interstitial Cl in amorphous In-Ga oxide (In:Ga = 2:1), at a site where it rests at charge -1 as a chloride ion, with Cl bonded to Ga at 2.57 Å, In at 2.77 Å, In at 2.95 Å, Fermi level at the conduction band minimum, against ½Cl2 by HSE06 (remark: a learned potential made the glass; not checked against measurements; one site in one model; includes a lasting rearrangement of the glass) => defect formation energy E^f[X^q] for q = -1 -0.54 eV
a-Al2O3 (7.2 OH/nm²), surface O atom (bonded to H and Al, and to B of the adsorbate; 0.6 Å below the adsorbate-free surface's top heavy atom) beside intact adsorbed BMe3, surface coverage 0.90 nm⁻² by r²SCAN on r²SCAN+rVV10 geometries (remark: one small patch, and a learned potential made the glass; the surface is metastable, as it has a lower form) => Bader charge on O in the ground state -1.47 e, Q_Bader of O (final state, incl. core-hole charge) -0.90 e
aqueous Si-Ge scission with F⁻ as the etching species (Si(GeH3)3-GeH3 cluster for SiGe), 3 extra explicit H2O, [etchant] = 1 M, associative pathway by r²SCAN-D4/SMD//B3LYP-D4 (remark: this method missed its lab check; the change with temperature is unreliable; ωB97M-V's barriers for Ge and SiGe are far above those from measured etch rates) => log10(k_Eyring/s⁻¹) per bond at 80 °C with 1 mol/L etchant -3.8
gas-phase reaction Mo(EtCp)(CO)2(NO) + H2 → MoH(CO)2(NO) + EtCpH by ωB97M-V//PBE0-D3(BJ) (remark: not checked against measurements) => reaction enthalpy at 298 K 308.6 kJ/mol, ΔGr at 298 K and 1 bar 285 kJ/mol, ΔGr at 500 K and 1 bar 268 kJ/mol, ΔGr at 700 K and 1 bar 252 kJ/mol
second transition state in the aqueous cleavage of the Si-Si bond of SiH(GeH3)2-SiH3 (a cluster model of SiGe) by water, 3 further explicit waters, in pure water, direct path with no adduct; at this point: 3 H transfers by ωB97M-V/SMD//B3LYP-D4 => intrinsic atomic orbital partial charge on the central silicon atom 0.74 e, IAO charge q(Si) of the leaving atom -0.21 e
4H-SiC, defect pair of a B-on-Si substitution and a F-on-C substitution, 4H polytype, charge +2, on the Si site with 4 C at 1.88 to 1.89 Å and the C site with 4 Si at 1.88 to 1.90 Å, atom: B with 3 C at 1.63 to 1.64 Å, part of the defect by r2SCAN => ground-state Bader charge of B 1.82 e
Si(111), with one H on each top Si atom, ordered monolayer of the alkene C14H12 (Si-H* + R-CH=CH2 → Si-CH2CH2R*, R = biphenyl-4-yl), 3.91 molecules per nm², 2 per cell by rev-vdW-DF2 (remark: this kind of calculation missed its lab check) => SAM thickness (uncoated surface's top atom to molecules' top atom, H atoms excluded) 10.7 Å
Cu(100), with half a layer of Cl in fourfold hollows (c(2×2)), reaction Cl* + H2 → H* + HCl, in-plane cell area 1.01 nm² by r²SCAN+rVV10 => atoms-in-molecules (AIM) charge of the reacting Cl atom at the transition state -0.43 e
two H at a single O vacancy site in amorphous In Ga Zn oxide with In, Ga and Zn in the atomic ratio 1:3:6, averaged across sites by HISS (remark: a learned potential made the glass; not checked against measurements) => lowest single-step Ea (2 M–H → M–H + O–H, q = 0) 1.43 eV, minimum one-step diffusion barrier for H hopping between metal neighbors in the 0 charge state 0.88 eV
a-InGaZnO4, In atom (bonded to 5 O; to 4 O without the defect; 3.03 Å from the defect) at an O vacancy holding two H (charge +2; as one H on metal and a hydroxyl; the missing O was bonded to 2 In and 1 Ga; nearest metals Ga at 1.8 Å, In at 2.1 Å, In at 3.0 Å, Ga at 3.7 Å and Ga at 3.7 Å) by HSE06 on r²SCAN geometries (remark: such values missed their lab check, which had only other elements; a learned potential made the glass) => ¹¹⁵In C_Q 287 MHz
amorphous Si40C44H60 (SiC:H, [H] = 42 at.%), reaction Si-Si + H2 → Si-H + H-Si of one molecule with one Si-Si bond, at one 2.4 Å bond picked as typical, with the attacked Si bonded to 3 C and 1 Si, and the leaving Si to 1 H, 1 C and 2 Si at angles of 106°, 107° and 115° to the bond, in the product by r²SCAN+rVV10 (remark: the glass is a bond-switching model) => atoms-in-molecules (AIM) charge on the Si undergoing attack 2.74 e, Bader charge of the leaving silicon 1.96 e, partial charge (Bader) on the attacking H of the molecule -0.70 e, partial charge (Bader) on the transferred H -0.65 e
amorphous multicomponent oxide with In, Ga and Zn cations in a mole ratio of 10:1:1, In atom (with a share of the trapped electrons; neighbours O at 2.08, 2.11, 2.21 and 2.42 Å; nearest metal In at 2.91 Å; 3.49 Å from the defect) at interstitial H (charge -1; as a hydroxyl; nearest metals Ga at 2.4 Å, In at 2.4 Å, Zn at 2.6 Å, In at 2.8 Å and In at 3.1 Å) by HSE06 ΔSCF on r²SCAN geometries (remark: not checked against measurements; a learned potential made the glass; metals trap two of the electrons, and in HSE06 such forms are almost never as stable as charge +1; includes a lasting rearrangement of the glass; without the cell's charged background, about 0.2 eV higher per unit of positive charge) => In 3d core-level binding energy shift relative to the In average in the defect-free film -0.20 eV
wurtzite ZnO with Li replacing Zn at the 180° domain wall on (11-20), armchair domain wall, defect charge -1, wall area per defect 116 Å², moving as a flat plane by HSE06 on r²SCAN+rVV10 geometries (remark: not checked against measurements; uncorrected for its images' field, which can attract the wall) => domain-wall step barrier through the defect, easier direction 0.934 eV, energy barrier for the domain wall to step through the defect in the harder direction 0.934 eV, overall migration barrier of the domain wall past the defect in the easier direction 0.990 eV, highest overall energy barrier for domain-wall motion past the defect in the harder direction 0.991 eV
a-HfO2 (6.7 OH/nm²), C atom (bonded to H, O and C) of intact adsorbed benzaldehyde, surface coverage 0.84 nm⁻² by r²SCAN ΔSCF on r²SCAN+rVV10 geometries (remark: its lab check passed, but had no case like this; one small patch, and a learned potential made the glass; less sure, as electrons probably drifted into a level that the hole pulls down) => C 1s core-electron binding energy (CEBE) from the adsorbate-free substrate's vacuum level on a scale anchored to one measured line 292.03 eV
gas-phase dissociative ionization e⁻ + SnH3Me → SnH2Me + H⁺ + 2 e⁻ by PBE0-D3(BJ)//ωB97X-D3(BJ) (remark: not checked against measurements) => 0 K thermochemical threshold energy 16.75 eV
Sr/1H-WS2 monolayer with one upper-face S monovacancy (one Sr atom, no substrate), adsorbed state reached from the upper face, periodic substrate layer of 80 atoms by HSE06+rVV10 on r²SCAN+rVV10 geometries => absolute HOMO level on the vacuum scale, atom side -4.64 eV, absolute LUMO level on the vacuum scale, atom side -3.42 eV
clean m-ZrO2(-111), surface O atom (bonded to 3 Zr, and to Mo of the adsorbate; 0.9 Å below the adsorbate-free surface's top heavy atom) beside intact adsorbed MoO2Cl2, surface coverage 0.75 nm⁻² by r²SCAN on r²SCAN+rVV10 geometries (remark: at best metastable, as a reacted form is lower) => Bader charge on O in the ground state -1.32 e, Q_Bader of O (final state, incl. core-hole charge) -0.83 e
Al(CH3CH(CH2)CH3)2Cl* decomposition to Al(CH3CH(CH2)CH3)Cl* and CH3CH(CH2)CH3* on the Al-terminated (100) surface of RuAl by rev-vdW-DF2 (remark: this method puts whole depositions too far uphill) => energy of reaction with all species adsorbed separately 0.33 eV
HfZrO4 (#7), defect pair of the Hf vacancy and the O vacancy, polar orthorhombic phase, Hf and Zr in alternate (001) planes, charge -3, spin 1/2, on the O site with 2 Hf and 1 Zr at a mean 2.11 Å, about C1 symmetry, nucleus: Zr with 7 O at 2.04 to 2.28 Å, 3.55 Å from the atom with the most spin by DD-PBE0 on HSE06 geometries (remark: not checked against measurements) => ⁹¹Zr nuclear quadrupole coupling constant (NQCC) 22.0 MHz
aqueous cleavage of the Ga-O bond of Ga(OH)2(H2O)-OIn(OH)2(H2O) (a cluster model of an oxide of In, Ga, Zn or Sn, such as IGZO or ITO) by HF2⁻, pathway with the entering group first bound to the metal, at 1 M etchant with 3 more explicit waters by ωB97M-V/SMD//B3LYP-D4 (remark: this method missed its lab check; no saddle was found, so a constrained structure stands in for it; includes the metal's uptake of water; the metal may hold too few waters; forms with a further bridge, which can be much lower, were left out) => free energy of the third transition state (Ga-O bond breaking) with respect to the isolated reactants at 25 °C -35.0 kJ/mol
NH3* + Cl* → NH2* + HCl* on NiSi(111) (Ni/Si termination) by optB88-vdW//rev-vdW-DF2 (remark: the same calculation in rev-vdW-DF2 missed its lab check) => activation energy relative to the separately adsorbed reactants 1.37 eV
gas-phase dissociative electron attachment e⁻ + PMe2(SMe) → PMe(SMe)⁻ + CH3 by r²SCAN-D4//ωB97X-D3(BJ) (remark: not checked against measurements) => 0 K thermochemical threshold energy 1.62 eV
the reaction CH2NH2* → CH2* + NH2* on θ-CuAl2(001) by non-spin-polarized r²SCAN+rVV10//rev-vdW-DF2 in VASP (remark: the same calculation in rev-vdW-DF2 missed its lab check; these minima needn't be the lowest) => Ea (forward, from the last local minimum before the TS) 1.264 eV, Ea,rev from the local minimum directly following the TS 2.386 eV
EtNH2 adsorbed on bare C54-TiSi2(001), molecular adsorption, coverage 0.64 nm⁻² by r²SCAN+rVV10 (remark: the thin slab distorts; the surface is metastable, as it has a lower form) => adsorption-induced deformation energy of the surface 0.06 eV, adsorbate strain energy (distortion/interaction analysis) 0.01 eV, interaction term of the adsorption energy, with adsorbate and surface in their deformed geometries -1.62 eV, E_ads,nl (nonlocal dispersion part of the adsorption energy) -0.24 eV
aqueous cleavage of the Si-O bond of SiF3-OSO2OH (a cluster model of SiO2 in sulfuric acid) by HF, 3 extra explicit H2O, [etchant] = 1 M, associative pathway by r²SCAN-D4/SMD//B3LYP-D4 (remark: this method missed its lab check) => relative Gibbs energy of the pre-reactive complex (25 °C, separated reactants as zero) -44.9 kJ/mol, first transition-state Gibbs energy referenced to infinitely separated reactants (silicon–fluorine bond formation and 2 hydrogen transfers, 25 °C) -27.5 kJ/mol, ΔG(INT) vs. separated reactants (adduct, 25 °C) -60.4 kJ/mol, Gibbs free energy of the product complex relative to the separated reactants at 25 °C -59.1 kJ/mol
a-SiO2 (4.1 OH/nm²), reaction O-H* + MoO2Cl2 → O-MoO2Cl* + HCl at a full inhibitor layer of pyridine (bound by pyridine → pyridine*; 2.1 per nm²), less one molecule per cell,, in-plane cell area 1.45 nm² by ωB97M-V//r²SCAN+rVV10 (remark: not checked against measurements; one patch of a glass that a learned potential made; the slab has a lower form) => ΔE‡ relative to the separated reactants -0.15 eV, activation energy from the adsorbed state 0.95 eV, E(adsorbed products) − E(separated reactants) -0.37 eV, overall reaction energy, separated reactants to separated products -0.06 eV
Sr-doped polar orthorhombic Hf0.5Zr0.5O2 (Pca2₁) with Sr on 6.25% of cation sites and charge-compensating vacancies on 3.12% of O sites, (001) thin film under -2% epitaxial strain, equal biaxial, one Hf15Zr15Sr2O62 SQS supercell, single-domain, Cartesian 1 along the longest lattice vector of the polar cell, 3 along +P with fluorite as the zero of polarization by PBEsol (remark: not checked against measurements) => piezoelectric tensor element e31 -0.54 C/m², piezoelectric tensor element e32 -1.90 C/m², piezoelectric tensor element e15 -0.03 C/m², piezoelectric tensor element e24 0.66 C/m²
a-In2O3, O atom (bonded to 3 In at 2.09 to 2.11 Å), undefected host, quenched structure no. 1 by LAK on r²SCAN geometries (remark: such values missed their lab check; a learned potential made the glass) => ¹⁷O C_Q 5.33 MHz
TiC (#225), interstitial Co atom by optB86b-vdW on r²SCAN geometries (remark: not checked against measurements) => solution energy of Co relative to bulk Co 5.58 eV
Ta in place of one Si atom 3.1 Å below the Ni-terminated δ-Ni2Si(100) surface, axes b < a < c by RPBE on rescaled rev-vdW-DF2 geometries (remark: the same calculation in rev-vdW-DF2 missed its lab check on pure metals; reference state: metastable, as a structure with a displaced host atom lies lower) => energy of the impurity at this site relative to the same kind of site 3.5 Å deep (negative means more stable here) -0.04 eV
amorphous In-Ga-Zn oxide (In:Ga:Zn = 1:4:1), O atom (bonded to 2 In and 1 Ga; 3.88 Å from the defect) at interstitial H (charge -1; as a hydroxyl; nearest metals Ga at 2.4 Å, Ga at 2.4 Å, Ga at 2.5 Å, In at 2.7 Å and In at 2.9 Å) by r2SCAN (remark: not checked against measurements; a learned potential made the glass; metals trap two of the electrons, and in HSE06 such forms are almost never as stable as charge +1; includes a lasting rearrangement of the glass; without the cell's charged background, about 0.2 eV higher per unit of positive charge; with the core hole its sign may differ) => O 1s binding energy shift without final-state effects, relative to the O average in the defect-free film -0.44 eV, change in the atom's initial-state O 1s binding energy on introducing the defect 0.10 eV
Ag (#225), freestanding 0.57-nm-diameter nanowire oriented along the [100] direction, 6 atoms per unit cell by PBEsol on rescaled r²SCAN geometries => density of states at the Fermi level 0.252 states/(eV atom)